Calculated properties

| formula | symmetry | system | theory | remark | result |
|---|---|---|---|---|---|
| zinc blende GaN co-doped with 25% Zn and 8.33% Mo on the cation sites | - | zero stress, one Ga32Zn12Mo4N48 special quasirandom structure (SQS) | r2SCAN+rVV10 | not checked against measurements; an electronic state is unsure; a structure has almost no gap, so the k-mesh may be too coarse | energy relative to the wurtzite phase -35.0 meV per formula unit |
| vitreous Zn2SiO4 | - | reaction Si-O + CH3OH → Si-OCH3 + H-O of one molecule with one Si-O bond, single typical site, bond length 1.62 Å, target Si coordination: 4 O, leaving O coordination: 1 Si and 2 Zn, angles to the bond at O: 120°, 141° | PBE0-D3(BJ) on r2SCAN+rVV10 geometries | the same calculation in r2SCAN+rVV10 missed its lab check on reaction energies; a learned potential made the glass; other bonds change too; the search is unsure in glasses with a metal | reaction energy (from the free gas and the empty glass, negative if favourable) 1.65 eV |
| shorted MIM capacitor with a wurtzite AlN(0001) dielectric and Ag(001) electrodes | - | 8 cation planes thick, fcc Ag strained to fit the film, abrupt single-domain model, at the interface that the polarization points away from | r2SCAN+rVV10 | not checked against measurements; the electrode is strained by up to 7.0%; an electrode reconstructed | distance from the film's outermost cations to the electrode's first plane 2.66 Å; buckling of the electrode's first plane 0.27 Å; Bader charge of the nearer half of the electrode 2.67 e/nm²; mean Bader charge of the film's outermost N -2.09 e; greatest height of the film's N beyond its outermost cations 0.58 Å |
| MgZn3Se4 | P-43m | Si on Zn's site, an ordered alloy | HSE06 hybrid DFT | - | distance from the Si atom to its nearest neighbour, Se (charge +2) 2.31 Å; displacement of the Si atom from the lattice site (charge +2) 0.02 Å; distance from the Si atom to its nearest neighbour, Se (charge 0) 2.41 Å; displacement of the Si atom from the lattice site (charge 0) 1.56 Å |
| hafnium oxide | Pca21 | Ti substitutional on Hf, charge -2, spin 1, about C1 symmetry, nucleus: O with 2 Hf at 2.03 to 2.04 Å and 1 Ti at 2.15 Å, 2.15 Å from the atom with the most spin | HSE06 hybrid DFT | the electron may be partly the host's own | principal ¹⁷O hyperfine value (smallest in size) 3.11 MHz; principal ¹⁷O hyperfine value (middle in size) 3.58 MHz; principal ¹⁷O hyperfine value (largest in size) 4.21 MHz; core-polarization part of the isotropic ¹⁷O hyperfine coupling -0.14 MHz |
| elementary step CH2NH2* → CH2NH* + H* on the Al/Cu-terminated η2-CuAl(001) surface, with cell axes ordered b < c < a | - | - | RPBE//rev-vdW-DF2 | - | activation barrier from the adsorbed reactant 1.27 eV |
| Pd-for-Hf substitution in amorphous Hf41Si11N48 | - | site-averaged | r2SCAN meta-GGA | not checked against measurements; a learned potential made the glass; other atoms move most in some hops; some hops don't start from their lowest state; only 1 site gave a value; sites were chosen for an easy hop of the host's atom | activation energy of the vacancy hop relative to Hf's own (barrier difference less binding) -0.30 eV |
| YAG garnet | - | Cl in an interstitial position | DD-RSH-CAM | a lower state may be missing; the host's gap may be too wide; the guest may have taken a host atom's site; this method missed its lab check | transition level above valence band (+3/+2) 2.14 eV; transition level above valence band (+2/+1) 2.50 eV; transition level above valence band (+1/0) 3.78 eV; transition level below conduction band (+1/0) 4.30 eV |
| SiH3N(CH3)2 adsorbed on Ru/Si-terminated CsCl-type RuSi(110) precovered with 3.1 PF3 per nm² | - | slab cell with a surface area of 0.97 nm² | rev-vdW-DF2 | - | net Bader charge on the adsorbate 0.16 e; work function change on adsorption -0.55 eV; highest harmonic wavenumber of the adsorbate 3037 cm-1 |
| undercoordinated O with one Si neighbor near the interface of amorphous SiO2 on monolayer MoS2 | - | 2.4 Å into the amorphous SiO2 from interface 2, total charge 0, reaction: O-H → bare O + H on a nearby anion | r2SCAN+rVV10 | one path at one site in one model; only H's modes are counted; not checked against measurements | zero-point correction to the forward barrier (with hydrogen) -0.098 eV; zero-point correction to the forward barrier (with deuterium) -0.069 eV; zero-point correction to the reverse barrier (with hydrogen) -0.114 eV; zero-point correction to the reverse barrier (with deuterium) -0.080 eV; zero-point correction to the reaction energy (with hydrogen) 0.016 eV; zero-point correction to the reaction energy (with deuterium) 0.011 eV |
| indium nitride | P63mc | wurtzite-type, stretched along [10-10] with transverse and shear stresses relaxed to zero | r2SCAN meta-GGA | - | transverse strain (perpendicular to the load and to [-12-10], at 1% tensile strain) -0.2 %; transverse strain (perpendicular to the load and to [-12-10], at 2.5% tensile strain) -0.6 %; transverse strain (perpendicular to the load and to [-12-10], at 5% tensile strain) -1.4 %; transverse strain (perpendicular to the load and to [-12-10], at 7.5% tensile strain) -2.3 %; transverse strain (perpendicular to the load and to [-12-10], at 10% tensile strain) -3.3 %; transverse strain (perpendicular to the load and to [-12-10], at 12.5% tensile strain) -4.3 % |
| Ge(111) slab with every first-layer Ge singly terminated by H | - | N atom (in C6H18HfN3; bonded to 2 C and Hf; one of 3 alike) of the adsorbed product of the step Ge-H* + Hf(NMe2)4 → Ge-Hf(NMe2)3* + HNMe2, at a coverage of 0.80/nm² | HSE06 ΔSCF on r2SCAN+rVV10 geometries | not checked against measurements; the product may have lower forms | core-level N 1s binding-energy shift (relative to N bonded to 2 C and Hf in gaseous Hf(NMe2)4) 0.03 eV |